Calculated properties

## the gas-phase abstraction Rh(EtCp)(cod) + H → Rh(cyclo[C(CHCH3)CHCHCHCH])(cod) + H2, cod: 1,5-cyclooctadiene
ωB97X-D3(BJ) results
r(H-H) for the newly formed bond in product 2: 0.76 Å
Mayer BO (new H-H bond, product 2): 1.00

## SiH2I2* → SiHI2* + H* step on NiSi(111) with Ni/Si termination and a dmap precoverage of 1.9 nm⁻², 1.54 nm² cell, dmap: 1-dimethylamino-2-propoxide
harmonic transition-state theory on RPBE//rev-vdW-DF2 results
remark: the layer has a lower arrangement that the search missed
log10 of the reactive uptake coefficient at 300 °C, excluding site blocking by the layer: -6.5

## H interstitial near the HfO2/GaN(0001) interface, 1.2 Å into the GaN from interface 1, the Ga face, (0001), of GaN against HfO2, bonded to 1 N at charge +1, bonded to 1 Ga + 1 Hf at charge -1
r²SCAN results
remark: one site in one model; its depth differs with its charge; the same calculation in HSE06 missed its lab check
trap energy ET − EV for the +1/-1 transition, with respect to the GaN valence band: 1.41 eV

## aminated monoclinic HfO2(001), with 3.8 bridging NH2 and 3.8 bridging OH per nm², N atom (bonded to 2 C, and to Hf of the surface) of intact adsorbed pyridine, coverage 0.95 per nm²
r2SCAN ΔSCF on r2SCAN+rVV10 geometries results
remark: its lab check passed, but had no case like this; the surface is metastable, as it has a lower form
EB(N 1s) (adsorbate-free surface E_vac = 0, calibrated to one experimental line): 404.44 eV

## α-cristobalite SiO2(101) with 4.9 single silanols per nm², reaction O-AlMe(OiPr)* + N2O → O-Al(OMe)(OiPr)* + N2 (oxidant's insertion; following O-H* + AlMe2(OiPr) → O-AlMe(OiPr)* + CH4; the grafted Al is bonded to one O and one OH of the surface), 1.63 nm² cell
r2SCAN+rVV10 results
remark: not checked against measurements
adsorption energy E_ads of the reactant (negative = exothermic): -0.30 eV
reaction energy with reactants and products at infinite separation: -3.11 eV
reaction energy from isolated reactants to adsorbed products (before desorption): -3.26 eV
energy required to desorb the gaseous product: 0.15 eV

## zircon-type hafnium(IV) silicate, P substituting for Si next to Ti substituting for Hf, charge -2, spin 1/2, about C1 symmetry, nucleus: Si with 4 O at 1.62 to 1.63 Å, 3.46 Å from the atom with the most spin
DD-PBE0 on HSE06 geometries results
remark: the isotropic part lacks core polarization
²⁹Si isotropic hyperfine coupling constant: -5.94 MHz
²⁹Si anisotropic hyperfine parameter b (with A∥ = a + 2b): -0.67 MHz

## rutile TiO2 with 1 V for Ti and 1 N for O in 16 formula units, lowest arrangement found, stress-free, space group Cm, the ideal rutile cell's axes a ≤ b, single domain at 0 K and fixed strain
r2SCAN+rVV10 with PBEsol's Born charges and ε∞ results
remark: this method missed its lab check; the cell is polar, so this may be a frozen ferroelectric's response; undoped rutile TiO2 comes out much too soft
average static dielectric constant: 241
static dielectric constant ε0 in the a direction: 205
static dielectric constant along b: 205
static εr along c: 315

## hexagonal WC (tungsten monocarbide) (space group P-6m2), V_C–S complex, S coordination: 6 W + 8 C, vacancy E_f included, S ref.: H2S with H2 evolved, C ref.: pure element
RPBE on rescaled r2SCAN geometries results
remark: not checked against measurements
E_sol (no ZPE): 1.39 eV
solution energy E_sol with r²SCAN ZPE: 1.35 eV

## aqueous cleavage of the In-O bond of In(OH)2(H2O)-OZn(OH)(H2O)2 (a cluster model of an oxide of In, Ga, Zn or Sn, such as IGZO or ITO) by oxalic acid, 3 added explicit waters, c(etchant) = 1 mol/L, via initial addition of the new group to the metal
ωB97M-V/SMD//B3LYP-D4 results
remark: this method missed its lab check; the metal has fewer neighbors than in many solids, so may react far more easily than its film; the metal may hold too few waters; ωB97M-V's barriers on metals are below measured ones; forms with a further bridge, which can be much lower, were left out
contribution of the gas-phase electronic energy to Δ‡G at T = 25 °C: 25.7 kJ mol⁻¹
continuum solvation contribution to the Gibbs energy of activation at 25 °C: 40.5 kJ mol⁻¹
ZPE contribution to ΔG‡ at 25 °C: -13.2 kJ mol⁻¹
thermal contribution to the activation enthalpy (excluding zero-point energy) at 25 °C: 0.3 kJ mol⁻¹
entropic barrier −TΔS‡ at 25 °C: -1.9 kJ mol⁻¹

## amorphous In-Ga mixed oxide with a molar In-to-Ga ratio of 2:1, Ga atom (with a share of the trapped electrons; neighbours O at 1.85, 1.87 and 1.89 Å; nearest metal In at 2.79 Å; 1.69 Å from the defect) at an O vacancy (charge 0; the missing O was bonded to 2 In and 1 Ga; nearest metals In at 1.6 Å, Ga at 1.7 Å, In at 2.6 Å, In at 3.3 Å and In at 3.6 Å)
r2SCAN ΔSCF results
remark: not checked against measurements; a learned potential made the glass
Ga 2p core-level shift (CLS) from the mean Ga binding energy in the pristine film: -0.60 eV

## dissociative electron attachment to gas-phase HfCl4(OH2) yielding Cl⁻ and HfCl3(OH2)
CCSD(T)//ωB97X-D3(BJ) results
remark: not checked against measurements
thermodynamic threshold (T = 0 K): 1.60 eV

## pristine (10-10)-oriented slab of wurtzite-phase ZnO, C atom (in C2H5Zn; bonded to 3 H and C) of the adsorbed product of the step ZnEt2 → ZnEt* + Et*, surface coverage 0.75 nm⁻²
PBEsol ΔSCF on r2SCAN+rVV10 geometries results
remark: not checked against measurements; the product may have lower forms
core-level C 1s binding-energy shift relative to C bonded to 3 H and C in gaseous ZnEt2: -0.40 eV

## amorphous In-Zn mixed oxide with a molar In-to-Zn ratio of 5:1, O atom (bonded to 3 In; 2.24 Å from the defect) at an O vacancy (charge +2; the missing O was bonded to 3 In; nearest metals In at 2.5 Å, In at 2.6 Å, In at 2.6 Å, In at 3.4 Å and In at 3.4 Å)
r²SCAN results
remark: such values missed their lab check; a learned potential made the glass; the sign means little, as η is near 1
nuclear quadrupole coupling constant C_Q of ¹⁷O: 2.63 MHz
asymmetry parameter of the nuclear quadrupole interaction: 0.95

## gas-phase abstraction Rh(acac)(cod) + CH3 → Rh(cyclo[CH2CH2CHCHCH2CHCHCH])(acac) + CH4, acac: acetylacetonate, cod: 1,5-cyclooctadiene
ωB97X-D3(BJ) results
ΔrS(298 K, 1 bar): 8.7 J/(mol K)
zero-point energy difference (products minus reactants): 2.9 kJ mol⁻¹

## the aqueous conversion of [Hf(HPO4)(H2PO4)(OH)3(H2O)]²⁻ (distorted octahedral, singlet, ligand bound by 2 phosphoryl O, protonated at phosphoryl O ×3) to [Hf(HPO4)2(OH)2]²⁻ (octahedral, singlet, ligand bound by 4 phosphoryl O, protonated at phosphoryl O ×2), balanced by liquid water; ligand, in any protonation state: phosphate
ωB97M-V/SMD//B3LYP-D4 with no outer waters results
remark: not checked against measurements
standard-state Gibbs free energy change (25 °C): -0.5 kJ mol⁻¹

## Ca and Hf co-doped wurtzite AlN (8.33% and 8.33% of cation sites, respectively), (0001) film biaxially strained by +1%, one Al40Ca4Hf4N48 SQS, P reversal in 48 f.u., lowest path found, path unconstrained
r2SCAN+rVV10 results
transition-state cell volume normalized per cation site: 22.84 Å^3
transition-state c/a ratio: 1.558
theoretical bandgap (at the transition state): 3.1 eV